gaseous tris(acetylacetonato)iridium (Ir(acac)3), C atom (bonded to O and 2 C; one of 6 alike), isolated molecule; HSE06 ΔSCF on r2SCAN+rVV10 geometries (remark: its lab check passed, but lacked some of these elements); carbon 1s ionisation energy referred to the vacuum level and calibrated against one measured line: 291.82 eV; shift in C 1s core ionisation energy relative to carbon attached to 4 H in CH4 gas: 0.98 eV
the gas-phase reaction TiCp(OtBu)3 → TiCp(OH)(OtBu)2 + Me2C=CH2; transition-state theory on ωB97M-V//PBE0-D3(BJ) (remark: not checked against measurements); log10(k∞/s⁻¹) at 200 °C: -11.7; log10(k∞/s⁻¹) at 300 °C: -7.2; log10(k∞/s⁻¹) at 400 °C: -4.1
the reaction NH3* → NH2* + H* on Ni/Si-terminated NiSi(010) (axes b < a < c); rev-vdW-DF2 (remark: not checked against measurements); surface reaction energy ΔE, each adsorbate in its own cell: -0.31 eV
Ni segregated at the fcc Cu Σ5 (210)[001] symmetric tilt GB, substituting for Cu, 3.5 solute atoms per nm²; r2SCAN + Landauer transport (remark: this method missed its lab check on pure metals' clean boundaries; the solute hardly binds there; the solute's site lies off the boundary plane); impurity-induced excess boundary resistance (resistance × area): 0.050 fΩ m²; resistance-area product: 0.192 fΩ m²; average reflection probability R: 18.2 %; specific Landauer conductance (per unit area): 0.9463 ×10¹⁵ S/m²
AlCpI adsorbed on Al/Sc-terminated Al3Sc(111); rev-vdW-DF2 (remark: this method missed its lab check); formation energy relative to Al(s), CH4(g), HI(g) and H2(g): 3.24 eV
boron incorporated at one Al lattice site 5.4 Å beneath the Al3Ti(110) surface (Al-terminated); BEEF-vdW on rescaled rev-vdW-DF2 geometries (remark: the same calculation in rev-vdW-DF2 missed its lab check on pure metals); E_form(B_Al) with respect to BH3(g) − 3/2 H2(g) and solid Al: 1.14 eV
perovskite CaTiO3 with 5 Sn for Ti in 8 formula units, one quasi-random cell, stress-free, space group P1, pseudocubic axes a ≤ b ≤ c; DFT (LDA) (remark: the same calculation in PBEsol on the r2SCAN+rVV10 structure missed its lab check); clamped-ion permittivity ε_∞,a: 4.80; relative permittivity at optical frequencies for E ∥ b: 4.82; high-frequency dielectric constant along c: 4.81
gaseous CuH(acac), name: (acetylacetonato)hydridocopper; binary-encounter-Bethe (BEB) theory on Hartree-Fock orbitals with an ωB97M-V threshold (remark: not checked against measurements; Hartree-Fock's electronic state may differ from DFT's); Maxwellian electron-impact ionization rate coefficient at T_e = 2 eV: 3.7e-16 m³/s; Maxwellian electron-impact ionization rate coefficient at T_e = 3 eV: 2.8e-15 m³/s; Maxwellian electron-impact ionization rate coefficient at T_e = 5 eV: 1.8e-14 m³/s; Maxwellian electron-impact ionization rate coefficient at T_e = 10 eV: 9.7e-14 m³/s
chlorine-passivated Si(100)-2×1 surface with one chlorine atom on each dimer atom, etch step (*Si)2(*SiCl)Si• + ClF3(g) → (*Si)2(*SiCl)SiF + ClF2(g) (the dangling bond taking F from ClF3), 1.18 nm² cell; r2SCAN+rVV10 (remark: its k-points omit Γ, so the gap may be too wide); pre-reaction highest occupied energy level of the slab with respect to vacuum: -6.07 eV; vacuum-referenced lowest unoccupied eigenvalue of the slab prior to the step: -4.94 eV
the reaction RhCl(CO)2* + AlCl3* → AlCl4* + Rh(CO)2* on Al/Rh-terminated RhAl(110); harmonic transition-state theory on RPBE//rev-vdW-DF2 (remark: a lower path, on which other bonds change too, may exist; only an estimate, as no saddle converged); log10(k_f/s⁻¹) at 200 °C, per site at unit coverages: 11.3; log10(k_f/s⁻¹) at 300 °C, per site at unit coverages: 11.7; log10(k_f/s⁻¹) at 400 °C, per site at unit coverages: 12.0; log10 of the reverse rate constant in s⁻¹ at 300 °C, per site at unit coverages: 7.6
wurtzite AlN alloyed with Ca and Ta at 8.33% and 4.17% of the cation sites, respectively, stress-free, one quasi-random Al42Ca4Ta2N48 cell, lowest unconstrained path found for polarization reversal in 48 formula units; DFT-PBEsol (remark: not checked against measurements); ferroelectric switching barrier: 67.7 meV per formula unit
substitutional zirconium on an tantalum site in a-Ta4N5, mean over sites; DFT-r2SCAN (remark: not checked against measurements; a learned potential made the glass; sites were chosen for an easy hop of the host's atom); defect-pair binding energy with a neighbouring V_Ta (positive: attractive, negative: repulsive): 0.11 eV; migration barrier into a neighboring Ta vacancy: 0.87 eV; E_a(vacancy hop) − E_a(Ta self-hop), from barrier difference minus vacancy binding: -0.23 eV
amorphous In-Ga-Zn oxide (In:Ga:Zn = 3:1:2), In atom (with a share of the trapped electrons; neighbours O at 2.13, 2.17, 2.39 and 2.42 Å; nearest metal Zn at 2.63 Å; 2.0 Å from the defect) at an O vacancy (charge 0; the missing O was bonded to 3 In and 1 Zn; nearest metals Zn at 1.5 Å, In at 2.0 Å, In at 2.4 Å, In at 2.7 Å and In at 3.4 Å); LAK ΔSCF on r2SCAN geometries (remark: not checked against measurements; a learned potential made the glass; includes a lasting rearrangement of the glass); ΔE_B(In 3d) with respect to the pristine-film In average: -0.44 eV
4H-SiC(0001), with one OH on each top Si atom, N atom (in C8H25HfN4; bonded to 2 C and Hf) of reacted Hf(NMe2)4 (turned into C8H25HfN4 (with H from the slab, on O)), coverage 1.02 per nm²; HSE06 ΔSCF on r2SCAN+rVV10 geometries (remark: not checked against measurements; an idealized termination; other products may be lower); N 1s binding energy shift relative to N bonded to 2 C and one Hf in gas-phase TDMAH: -0.65 eV
bare Ru(0001) slab, reaction Ta(NtBu)(NMe2)3 → C10H26N4Ta* + H* (by C-H scission; Ta(NtBu)(NMe2)3 = (tert-butylimido)tris(dimethylamido)tantalum) at a full inhibitor layer of (dimethylamino)trimethylsilane (bound by SiMe3(NMe2) → SiC5H14N* + ½ H2; 1.9 per nm²), 1.57 nm² cell; r2SCAN+rVV10 (remark: an unconfirmed saddle; the inhibitors move aside, over an unknown barrier); Bader charge of the reacting Ru atom at the transition state: 0.05 e; Bader charge of the reacting C atom at the transition state: 0.26 e; Bader charge of the reacting H atom at the transition state: -0.08 e
Al-terminated RuAl(100) with subsurface interstitial Cl, 1.4 Cl atoms/nm², most stable site 2.15 to 4.3 Å deep; r2SCAN+rVV10 on rescaled rev-vdW-DF2 geometries (remark: the same calculation in rev-vdW-DF2 missed its lab check on pure metals); chlorine incorporation energy for μ_Cl = E(HCl) − ½ E(H2) (gas-phase references, negative if exothermic): 5.61 eV; energy relative to the adsorbed state Cl*: 7.63 eV
amorphous Si3N4 with 4.3×10¹⁴ cm⁻² NH2 and 4.3×10¹⁴ cm⁻² NH, reaction [C4H10O3Si]H* + Ru(EtCp)2 → [C4H10O3Si]Ru(EtCp)* + EtCpH (Ru(EtCp)2 = bis(ethylcyclopentadienyl)ruthenium) at a full inhibitor layer of butyltrihydroxysilane (bound by Si(nBu)(OH)3 + NH2* → SiC4H11O3* + NH3; 3.4 per nm²), less one molecule per cell,, 1.16 nm² cell, gas at 10 Pa; transition-state theory on HSE06-D3(BJ)//r2SCAN+rVV10 (remark: not checked against measurements; its edge-sharing tetrahedra may be unusually reactive; one patch of a glass that a learned potential made; the reference layer relaxed to a lower form; the slab has a lower form; with estimated vibrations); Arrhenius E_a of the reaction from the adsorbed state at 250 °C: 2.44 eV; base-10 logarithm of the unimolecular rate constant from the adsorbed state in s⁻¹ at 250 °C: -10.6; log10 of the back-reaction rate constant in s⁻¹ at 250 °C: 5.5; E_a,des of the gaseous product at 250 °C (Arrhenius): 1.57 eV; log10 of the rate coefficient for desorption of the gaseous product in s⁻¹ at 250 °C: 3.3; log10 of the one-way (forward) rate per site in s⁻¹ at 250 °C, with no reverse reaction: -13.4
gaseous MoOClBr⁺, doublet, cation of: bromochlorooxomolybdenum; ωB97X-D3(BJ); net Hirshfeld spin population at the Cl site: 0.06; net Hirshfeld spin population at the Br site: 0.05
As7Re3 (Im-3m), r2SCAN structure; HSE06 + Boltzmann transport with a constant mean free path (remark: the same calculation in r2SCAN missed its lab check; the mean Hall coefficient's sign depends on the scattering that is assumed); Hall carrier density at 295 K from the absolute value of the average Hall coefficient: 0.0918 ×10²² cm⁻³; Hall mobility per nm of mean free path at 295 K: 5.93 cm²/(V s)
the gas-phase dissociation SiCl3Br⁻ → SiCl2Br⁻ + Cl; ωB97M-V//ωB97X-D3(BJ) (remark: not checked against measurements); energy of dissociation at 0 K: 2.47 eV
amorphous SiO2 with a surface F coverage of 4.1 nm⁻², etch step (*O)2SiF2 + CHF3(g) → (*O)SiF3 + *OCHF2 (CHF3 breaking the Si-O back bond), at the Si that starts bonded to F at 1.56, F at 1.58, O at 1.60 and O at 1.61 Å, whose 1.61 Å bond breaks, 1.45 nm² cell; HSE06-D3(BJ)//r2SCAN+rVV10 with a CCSD(T) cluster correction (remark: not checked against measurements; one patch of a glass that a learned potential made; one site of one small amorphous model; the surface is metastable, as it has a lower form); pre-reaction adsorption energy (negative = favorable): -0.27 eV; reaction energy ΔE_r (product relative to isolated reactants): -0.12 eV
B3-type GaN with Dy at 8.33% cation-site occupancy, stress-free, one quasi-random Ga44Dy4N48 cell; DFT (LDA) (remark: not checked against measurements); lattice parameter a: 4.516 Å
bare W(110) slab, tricarbonyl(1,3-cyclohexadiene)ruthenium adsorbed, 1.13 nm² cell; r2SCAN+rVV10; molecular E_ads, negative for exothermic adsorption: -5.76 eV
non-crystalline InGaZnO4, Zn atom (bonded to 4 O; 3.46 Å from the defect) at interstitial H (charge +1; as a hydroxyl; nearest metals Zn at 2.4 Å, In at 2.7 Å, In at 2.9 Å, Zn at 2.9 Å and In at 2.9 Å); LAK on r2SCAN geometries (remark: such values missed their lab check; a learned potential made the glass; includes a lasting rearrangement of the glass); ⁶⁷Zn NMR quadrupolar coupling parameter C_Q: 18.9 MHz
missing O atom with 2 H atoms added, near the boundary of amorphous HfO2 on amorphous InGaZn4O7, 0.9 Å into the amorphous InGaZn4O7 from interface 2; HISS (remark: one site in one model; a nearby site is lower; a lower state of another sort isn't counted; a lower structure may be missing; includes a wider rearrangement of the stack; not checked against measurements); energy required to remove 2 H as free atoms, with the charge staying at +2: 8.17 eV
amorphous In-Ga-Zn-O (In:Ga:Zn = 1:1:4), O atom (bonded to 1 In, 1 Ga and 2 Zn; 3.50 Å from the defect) at interstitial H (charge -1; as a hydroxyl; nearest metals Zn at 2.4 Å, Zn at 2.6 Å, Zn at 2.6 Å, Ga at 2.7 Å and In at 2.7 Å); DFT-r2SCAN (remark: such values missed their lab check; a learned potential made the glass; the structure isn't a minimum in HSE06; it may ionize in a larger cell; metals trap two of the electrons, and in HSE06 such forms are almost never as stable as charge +1); ¹⁷O quadrupolar coupling constant C_Q: -2.67 MHz; asymmetry parameter η of the electric field gradient tensor: 0.23
single gas-phase pair of neutral Al and Au atoms, lowest electronic state found, relative to the separate atoms; scalar-relativistic PBE0 (remark: not checked against measurements); interaction potential at an internuclear distance of 2 Å: -2.293 eV
solid Zr(acac)3(OiPr), molecular crystal, space group Pna21, 4 formula units per primitive cell; r2SCAN-D4//rev-vdW-DF2 (remark: the same calculation in rev-vdW-DF2 missed its lab check on differences between like compounds); sublimation energy excluding zero-point and thermal contributions: 137.9 kJ mol⁻¹; enthalpy of sublimation at 298 K, estimated as the static sublimation energy minus 2RT: 133.0 kJ mol⁻¹; DFT-D4 dispersion term in the electronic sublimation energy: 88.3 kJ mol⁻¹
interstitial Cu solute atom in hydrogenated amorphous silicon carbonitride SiCN:H (39% H), charge +1, mean over cells; DFT-r2SCAN (remark: the glass is a bond-switching model); Bader charge of Cu at the migration saddle point: 0.52 e; N↑ − N↓ at the saddle point of migration: 0 Bohr magnetons; first-neighbor distance of Cu at the saddle point for migration: 1.59 Å; E_strain of the glass (transition state of migration): 1.25 eV
the aqueous equilibrium [Ce(NH3)(H2O)8]³⁺ ⇌ [Ce(NH3)(OH)(H2O)6]²⁺ + H2O + H⁺; ωB97M-V/SMD//B3LYP-D4 with 12 explicit outer waters (remark: this method missed its lab check; the method's mean absolute error on like measurements is 1.6 log units); pKa value at 25 °C: 10.8; standard Gibbs free energy of reaction at 25 °C: 61.4 kJ mol⁻¹
a-In-Ga-O (cation ratio In:Ga = 2:1), In atom (bonded to 6 O at 2.07 to 2.25 Å), defect-free, quenched sample 2; HSE06 on r2SCAN geometries (remark: such values missed their lab check, which had only other elements; a learned potential made the glass); indium-115 quadrupolar coupling C_Q: -257 MHz
gaseous WCp2, name: bis(cyclopentadienyl)tungsten; ωB97X-D3(BJ); length of the shortest bond between central W and ligand C: 2.227 Å; maximum W–C distance (central atom to ligand): 2.340 Å; angle at W between the Cp ring centers: 177 deg